First-principles data

According to PBEsol+DMFT, Ti3Fe4Ga (P4/mmm) has a largest lasting moment of a d shell in the paramagnet of 0.241 μB, a largest instantaneous moment of a d shell of 1.702 μB and a mass enhancement of the quasiparticles of 1.337.
According to OFR2, B substituting for S in rock-salt ScS (Fm-3m) (3.7% B) has a density of states within about 0.4 eV of the Fermi level of 0.495 states/eV per atom.
According to rVV10, Mo substituting for Nb in PtNb2Te6 (C2/m) (1 in 10) has a density of states within about 0.4 eV of the Fermi level of 0.321 states/eV per atom.
According to r2SCAN meta-GGA, substitutional C on the B site (next to 4 Ru) in Ca2Ru3CoB4 (P-4m2) (on 1 of 16 sublattice sites) has a lattice constant a of 3.884 Å, a lattice constant c of 9.791 Å, a mean distance from the doped site to its 4 nearest neighbours of 1.988 Å and a change in volume per atom of -0.404 %.
According to r2SCAN+D3(BJ), a 2D form of scandium oxyiodide (C2/m) (2 layers thick) has a hole mass (harmonic mean over directions) of 0.480 m_e.
According to rVV10, W2Sn2Te3S5 (P1) (remark: doubtful: the cells may differ in a second way, such as a distortion that only some of them made, so their differences needn't come from the stated change) has a density of 6.142 g/cm³.
At the GGA-PBEsol level, a CaMg6Y2(10-10) slab (P6/mmm) (film 15.6 angstroms in thickness) shows a work function of 3.76 eV.
According to r2SCAN meta-GGA, a (100)-oriented film of Sr2Ni3 (approximately 8 Å thick, with Eu on the outermost Sr sites) (remark: doubtful: the cells may be in different spin or electronic states, so their differences needn't come from the stated change) has a density of states within about 0.2 eV of the Fermi level of 1.315 states/eV per atom.
At the r2SCAN meta-GGA level, the (11-20) surface of InSnSb (P3m1) (10.7 Å film) shows a density of states within about 0.2 eV of the Fermi level of 0.399 states/eV per atom.
At the PET-OMat-S (machine-learned potential) level, TaMnTe2 (P2_1/c) (remark: doubtful: it includes the strain energy of another functional's geometry) shows an energy of formation of -0.27 eV/atom.
At the GGA-PBEsol level, a V4AlSe8(001) slab (F-43m) (film 5.0 angstroms in thickness) shows a largest spin moment on one atom of 0.708 μB.
According to HISS, a Pd2Cu(101) slab (I4/mmm) (film 13.2 angstroms in thickness) has a density of states within about 0.2 eV of the Fermi level of 0.407 states/eV per atom.
According to optPBE-vdW, a neutral missing Ti atom in Ti2RuAl3 (P6_3/mmc) (36-site supercell) has a density of states within about 0.4 eV of the Fermi level of 0.884 states/eV per atom.
At the GGA-PBEsol level, SrIrIn2Ga2 (Pmma) shows a calculated band gap of 0.00 eV.
At the BLYP level, a neutral O interstitial in AgIn2 (Fm-3m) (24-atom cell, Ag-rich) (remark: doubtful: it includes the strain energy of another functional's geometry) shows a defect formation energy of -0.54 eV.
At the r2SCAN-L level, a neutral Ti vacancy (14-fold site) in Ti3PtO (I4/mcm) (40-atom cell, from the pure elements) (remark: doubtful: it includes the strain energy of another functional's geometry) shows a defect formation energy of 0.81 eV.
At the r2SCAN meta-GGA level, substitutional Zn on the Ag site (5-fold site) in La2Ag3InAl4 (P-4m2) (on 1 of 12 sublattice sites) shows a substitution energy of -0.28 eV.
At the HSE06+D3 level, Sb6Se4S2Te3 (P-1) shows a mean electron mass of 0.16 m_e.
At the GAM level, the (110) surface of MnFe3 (P4/mmm) (7.8 Å film) (remark: doubtful) shows a work function of 4.37 eV.
According to HSE06 hybrid DFT, an YAuAgIn(110) slab (F-43m) (film 9.7 angstroms in thickness) (remark: doubtful: it includes the strain energy of another functional's geometry) has a surface energy of 1.02 J/m2.
At the HSE12s level, MgLaNi2Ga2 (P-3m1) shows a calculated band gap of 0.00 eV.
According to GGA-PBEsol, a (001)-oriented film of neodymium monotelluride (approximately 10 Å thick, with Mn on the outermost Nd sites) has a largest spin moment on one atom of 4.333 μB.
At the GGA-PBEsol level, VFe2Pt2 (C2/m) (remark: doubtful) shows an energy of formation of -0.28 eV/atom.
At the GGA-PBEsol level, a (001)-oriented film of Rh3Ni4 (t_film ≈ 12 Å, surface ∥ parent {100}_cubic, outermost Rh → Ru) shows a mean distance to the nearest neighbour of 2.495 Å, a height between the outermost atoms of 10.21 Å and a distance from a replaced site to the nearest atom of the rest of the film of 2.495 Å.
According to r2SCAN meta-GGA, substitutional Au on the Pt site in VPtAl2 (P4/mmm) (on 1 of 8 sublattice sites) has a lattice constant a of 3.990 Å, a lattice constant c of 3.579 Å, a mean distance from the doped site to its 12 nearest neighbours of 2.752 Å and a change in volume per atom of 0.576 %.
According to HSE06 hybrid DFT, an ordered SnAs0.8P0.2(001) slab (I4/mmm) (film 14.2 angstroms in thickness) (remark: doubtful) has a density of states within about 0.2 eV of the Fermi level of 0.321 states/eV per atom.
At the HSE06 hybrid DFT level, a PdAu3In(110) slab (Cmcm) (film 8.0 angstroms in thickness) shows a work function of 4.67 eV.
According to GGA-PBEsol, the (100) surface of Ca2Au2Al (C2/c) (9.8 Å film) has a surface energy of 0.71 J/m2.
At the GGA-PBEsol level, the (010) surface of Ag4Al3 (Cm) (7.4 Å film) shows a work function of 4.20 eV.
According to HISS, In7P6Sb (Cm) has a calculated widest gap near the Fermi level of 0.426 eV and a calculated gap between filled and empty levels of 0.426 eV.
At the HSE06 hybrid DFT level, As substituting for Cu in chalcopyrite CuAlSe2 (I-42d) (12.5% As) shows a lattice constant a of 5.662 Å, a lattice constant c of 11.16 Å, a mean distance from the doped site to its 4 nearest neighbours of 2.660 Å and a change in volume per atom of 1.937 %.
According to r2SCAN meta-GGA, the (100) surface of TaW3 (Immm) (9.5 Å film) has a surface energy of 4.16 J/m2.